{"compound": "Ge₄Se₃S", "space_group": "R3m, rhombohedral", "method": "r2SCAN+rVV10", "mean atomic volume [Å3/atom]": 23.1}
{"compound": "orthorhombic zinc silicon nitride", "space_group": "Pna2₁, orthorhombic", "method": "HSE", "mean atomic volume [Å3/atom]": 10.3}
{"compound": "GaTeBr", "space_group": "Cmc2₁, orthorhombic", "method": "HSE06+D3", "mean atomic volume [Å3/atom]": 29.7}
{"compound": "LiMgTi₂VC₂O₃", "space_group": "R3m, rhombohedral", "method": "r²SCAN", "mean atomic volume [Å3/atom]": 9.4}